compound; symmetry; system; functional; Seebeck coefficient at 900 K and a carrier concentration of 1e+18 cm⁻³ [uV/K]; Seebeck coefficient at 900 K and a carrier concentration of 1e+19 cm⁻³ [uV/K]; Seebeck coefficient at 900 K and a carrier concentration of 1e+20 cm⁻³ [uV/K]; Seebeck coefficient at 900 K and a carrier concentration of 1e+21 cm⁻³ [uV/K]
ordered Hf0.5Ti0.5O2; No. 2; holes; HSE06+SOC; 852; 653; 456; 264